Mg6VO8 in Fm-3m, neutral vacancy on the vanadium sublattice, in the vanadium-rich limit by r2SCAN+U → formation energy 9.08 eV
K8NaAg7Bi8Cl40 in C2, (11-2) facet by r2SCAN meta-GGA → surface energy 0.12 J/m²
Lu5Ge3 in P63/mcm, (0001) facet, alternate slab termination by r2SCAN meta-GGA → surface energy 1.37 J/m²
P4S4 in P21/c, (021) facet by r2SCAN+rVV10 → surface energy 0.15 J/m²
Y7In3N2 in I4/mmm by r2SCAN+rVV10 → bulk modulus 80 GPa
ordered inverse spinel Zn2TiO4, vacancy on the Ti sublattice by the study of a defect (r2SCAN, against HSE06's band edges) → defect's formation energy in mid-gap, under the growth that favours it 4.54 eV
Ba8HfTi7O24 in I4mm, (100) facet by r2SCAN meta-GGA → adsorption energy of CH3 by the try's functional 1.78 eV
Y2Ir5B4 in Fmmm, (133) facet by GGA-PBEsol → surface energy 2.26 J/m²
MgZnSi2P4 in I-4 by HSE06 hybrid DFT → calculated least direct gap 2.02 eV
Ni6ZnGa8 in Pm-3m by r2SCAN meta-GGA → net magnetic moment 0.00 μB per atom
VSe5 in C2/m by r2SCAN+rVV10 → density 5.10 g/cm³, energy above competing phases 212 meV/atom, cohesive energy 3.29 eV/atom
Lu2Mo4O15 in P21/c by r2SCAN+U → bulk modulus 51 GPa
LaAuIn in P-62m by r2SCAN meta-GGA → formation energy -0.87 eV per atom
CuAlSnSe4 in I-4, (105) facet by r2SCAN meta-GGA → surface energy 0.40 J/m²
Zr2GeTe in R3m by r2SCAN+rVV10 → volume 22.4 Å³ per atom
SmAgZnP2 in P3m1 by a search for surface states (r2SCAN) (remark: a learned potential puts a cut that couldn't be used 0.29 J/m² lower; 4f levels left out) → calculated reach of empty surface states into the gap 0.00 eV, calculated reach of filled surface states into the gap 0.00 eV
Hf3Sb in I-4 by r2SCAN+rVV10 → shear modulus 58 GPa, Young's modulus 151 GPa
CsSnIO6 in P312 by r2SCAN+rVV10 → formation energy -1.23 eV per atom
YWO4 in Cmmm by r2SCAN+U → volume 13.1 Å³ per atom
Sc5Au4Tl in R-3m by r2SCAN meta-GGA → volume 20.1 Å³ per atom
C5H7ON3S·3H2O in P-1, Si on C's site by r2SCAN+rVV10, against HSE06's band edges → defect's donor level, below the conduction-band bottom 3.56 eV, defect's acceptor level, above the valence-band top 3.03 eV, defect's deepest level, from the nearer band edge 1.18 eV, peak of the defect's emission 2.52 eV, defect's classical barrier to capture 3.11 eV
As2O3 in P21 by r2SCAN+rVV10 → formation energy -1.29 eV per atom [measured: As2O3 (phase not stated): formation enthalpy -156.4 kcal/mol (298 K)]
Ag2MgSiS4 in Pc, neutral vacancy on the S sublattice, in the sulfur-rich limit by r2SCAN+rVV10 → formation energy 2.71 eV
Th2Ru12P7 in P-6 by r2SCAN meta-GGA → net magnetic moment 0.00 μB per atom